Simulation summary

At the transition-state theory on rev-vdW-DF2//r2SCAN+rVV10 level, Mo(CO)6 adsorbed on a full inhibitor layer of pivalic acid (bound by tBuCOOH + OH* → C5H9O2* + H2O; 2.8 per nm²) on amorphous SiO2 with 4.1 OH per nm² (1.45 nm² cell, gas at 10 Pa) (remark: not checked against measurements; one patch of a glass that a learned potential made; the slab has a lower form; with estimated vibrations) shows a log10 θ<sub>eq</sub> of the intact molecule at 250 °C, neglecting reactions of -8.8.
At the transition-state theory on HSE06-D3(BJ)//r2SCAN+rVV10 level, tetrakis(dimethylamido)hafnium adsorbed on a full inhibitor layer of CF3COOH (bound by CF3COOH + NH2* → C2O2F3* + NH3; 3.4 per nm²), less one molecule per cell, on a-Si<sub>3</sub>N<sub>4</sub> surface bearing 4.3 NH<sub>2</sub> groups and 4.3 NH groups per nm² (surface cell area 1.16 nm², p = 10 Pa) (remark: not checked against measurements; one patch of a glass that a learned potential made; the slab has a lower form; with estimated vibrations) shows a log10 θ<sub>eq</sub> of the intact molecule at 250 °C, neglecting reactions of -8.8.
At the transition-state theory on rev-vdW-DF2//r2SCAN+rVV10 level, FC6H4NH2 adsorbed on bare Ru(0001) (1.01 nm² cell, gas at 10 Pa) (remark: this method missed its lab check on desorption) shows a log10 θ<sub>eq</sub> of the intact molecule at 250 °C, neglecting reactions of 0.0.